the reaction Ru(cymene)* + O* → Ru* + cyclo[C(CH(CH3)2)CH(O)CHC(CH3)CHCH]* on Ru(0001), cymene: p-cymene; optB88-vdW//rev-vdW-DF2 (remark: this method puts whole depositions too far uphill); ΔEr (each adsorbed species calculated separately) 1.34 eV
dissociation of adsorbed BH₃ into adsorbed BH₂ and H on B-precovered Mo(110) (23.2 B atoms per nm²), supercell area of 1.12 nm²; r²SCAN+rVV10//rev-vdW-DF2 (remark: not checked against measurements; an adsorbed state may be short-lived); ΔEr (each adsorbed species calculated separately) -0.36 eV